First-principles data

According to hybrid DFT (HSE06), a silicon self-interstitial (Si_i) in diamond cubic elemental silicon (space group Fd-3m, no. 227) (in its lowest form at each charge) has a V_rel (q = -1, EF = VBM) of 10.9 Å³, a relaxation volume in charge state -1 with the Fermi level at the conduction band minimum of 13.7 Å³, a lower bound over defect orientations of the formation energy change per unit tensile biaxial strain in the (001) plane, charge -1, Fermi level at VBM of -97 meV/%, a maximum dE_f/dε over defect orientations for biaxial tensile strain in the (001) plane, q = -1, EF at the VBM of -57 meV/%, a rate of change of the formation energy with uniaxial-stress tensile strain along [110], q = -1, Fermi energy at the valence band edge, lowest value over orientations of -85 meV/% and a strain coefficient of the formation energy (tension positive) for uniaxial loading along [110] with free lateral relaxation, most positive over orientations, charge -1, Fermi level at EV of 32 meV/%.
According to harmonic transition-state theory on rev-vdW-DF2, CO2(ads) → CO(ads) + O(ads) on Ir(111) with a preadsorbed CO density of 5.8 nm⁻² (1.03 nm² cell) (remark: this method missed its lab check on clean surfaces' barriers) has a log10 of the rate constant of the forward reaction in s⁻¹ at 200 °C of 3.4, a log10 of the rate constant of the forward reaction in s⁻¹ at 300 °C of 4.7, a log10 of the rate constant of the forward reaction in s⁻¹ at 400 °C of 5.6, a log10(k_rev/s⁻¹) at 300 °C, per site at unit coverages of 2.2 and a log10 of the probability of reaction per impinging gas molecule at 300 °C, provided the layer does not block it of -7.6.
According to LC-ωPBE-D3(BJ)/SMD//B3LYP-D4, HF-induced splitting of Ga(OH)2(H2O)-PH2 (GaP model cluster) at its Ga–P bond under aqueous conditions (4 further explicit waters, etchant at 1 mol/L, a path on which the metal first binds the new group) (remark: this method missed its lab check; in ωB97M-V/SMD it lies below a neighboring minimum, so is no barrier from that side; includes the metal's uptake of water; the metal may hold too few waters) has a relative Gibbs energy of TS3 (Ga-P scission, 25 °C, separated reactants = 0) of -20.2 kJ/mol.
According to HSE06 ΔSCF on r2SCAN+rVV10 geometries, a Cl atom (bonded to Ti of the surface) of reacted MoOCl4 (split into Cl3MoO (on O and Ti) and Cl (on Ti)) on bare anatase TiO2(101) (coverage 0.86 per nm²) (remark: not checked against measurements; other products may be lower) has a Cl 2p3/2 XPS chemical shift referenced to the Cl atom bonded to Mo in the free MoOCl4 molecule of -2.62 eV.
According to DFT (LDA), a 3-layer stack of BN in Ab Bc Ab stacking (sites lettered from the bottom, anions in capitals, in an applied vertical field D/ε0, positive upward, atoms held fixed) (remark: not checked against measurements) has a calculated bandgap at an external field of 2 V/nm of 3.961 eV.
At the rev-vdW-DF2 level, NH3(ads) → NH2(ads) + H(ads) on acetylacetonate-covered Ru(0001) (2.5 ligands/nm²) (1.59 nm² cell, acac: acetylacetonate) (remark: this method missed its lab check on clean surfaces' barriers; the barrier may be too high, as the path starts above the reactants' lowest state) shows an intrinsic activation energy of the surface step, from the adsorbed reactant of 1.89 eV, a reverse reaction barrier with respect to separately adsorbed products of 1.66 eV and a transition-state energy relative to the gas-phase reactant of 0.33 eV.
At the PBE0-D3(BJ) on r2SCAN+rVV10 geometries level, one H2O molecule in OSG (SiCOH) with a Si-CH2-Si to Si-O-Si ratio of 1:3 (Si32C16O48H32 cell) (at one cell's bottleneck, centred 1.75 Å from the nearest atom of the undisturbed glass, closest contact H to O 1.89 Å) (remark: not checked against measurements; the glass is a bond-switching model) shows a bottleneck energy of the easiest permeation path through the glass, relative to the permeant in vacuum of -0.16 eV and a migration barrier from the lowest-energy site to the highest saddle point on the most favorable path through the glass of 0.39 eV.
According to DFT (r2SCAN), an interstitial hydrogen atom (H_i) in molybdenum mononitride (space group Pnma, no. 62) (most stable site, H next to 3 Mo and 4 N) has a minimum H-Mo distance of 1.68 angstrom, a minimum H-N distance of 1.86 angstrom and a separation of the hydrogen atom from the closest ideal H-neighboring molybdenum lattice site of 1.64 angstrom.
At the rev-vdW-DF2 on r2SCAN+rVV10 geometries level, one CO2 molecule in SiBCN glass (H atomic fraction 8%, model stoichiometry Si28B24N54C8H10) (at one cell's lowest site, centred 3.12 Å from the nearest atom of the undisturbed glass, closest contact O to H 2.53 Å) (remark: not checked against measurements; the glass is a bond-switching model; for the intact gas, which may also react with the glass) shows a solution energy E_sol (gas-phase reference, negative = bound) of -0.54 eV.
According to ωB97M-V/SMD//B3LYP-D4, the aqueous oxidation of the Si-H bond of Si(SiH3)(PH2)(OH)-H (a cluster model of silicon with phosphorus) by HO2⁻ (3 further explicit waters, etchant at 1 mol/L, multistep oxidation) (remark: this method missed its lab check) has an electronic energy ΔE of the prereaction complex referenced to the free reactants of -67.5 kJ/mol, an electronic energy ΔE of the first TS (formation of the silicon-oxygen bond) with the isolated reactants as zero of -49.0 kJ/mol, an electronic energy of the intermediate (IM, adduct) relative to the separated-reactant asymptote of -70.5 kJ/mol and an electronic energy change from the isolated reactants to the product complex of -511.0 kJ/mol.
According to r2SCAN on r2SCAN+rVV10 geometries, a C atom (in C2H5S; bonded to 3 H and C) of reacted EtSH (split into C2H5S (on In) and H (on O)) on hydroxylated cubic bixbyite In2O3(111) (3.4 bridging OH/nm²) (coverage 0.56 per nm²) (remark: other products may be lower) has a Bader atomic charge q(C) in the electronic ground state of 0.06 e, a final-state Bader charge of C, including the core-hole charge of -1.06 e and a screening electrons gained by the adsorbate with the core hole (Bader count, which overstates charge transfer) of 0.17.
At the ωB97X-D3(BJ) level, the reactant complex of the gas-phase oxidative addition Ru(Me-amd)2(CO) + NH3 → RuH(Me-amd)2(NH2)(CO) (singlet; Me-amd: N,N'-dimethylacetamidinate) shows a S_rel (298 K, 1 bar, separated reactants as zero) of -154.9 J/(mol K) and a Hirshfeld charge of the first reactant fragment of -0.21 e.
At the rev-vdW-DF2 on r2SCAN+rVV10 geometries level, single Cu atom on free-standing ML 1T-HfS2 with a top-bottom S vacancy pair at the shortest possible separation (remark: not checked against measurements) shows a trans-sheet penetration energy barrier measured from the as-landed position of 0.81 eV.
At the HSE06 on r2SCAN geometries level, an O atom (bonded to 1 In, 1 Ga and 1 Zn at 1.84 to 2.02 Å) in melt-quenched amorphous InGaZnO4 (quench rate 270 K/ps) (defect-free, quenched sample 7) (remark: such values missed their lab check; a learned potential made the glass) shows an electric quadrupole coupling constant C_Q of the O-17 nucleus of 5.23 MHz.
At the HSE06 on r2SCAN geometries level, an extra Cu atom in amorphous ZnSnO3 (charge +2, mean over cells) (remark: not checked against measurements; a learned potential made the glass) shows an Em for migration 10 Å away from the lowest-energy site of 1.90 eV.
According to ωB97M-V//ωB97X-D3(BJ), the reaction CrF4⁺(g) → CrF3⁺(g) + F(g) (remark: not checked against measurements; unsure, as CCSD(T) disagrees) has a 0 K dissociation energy of 2.92 eV.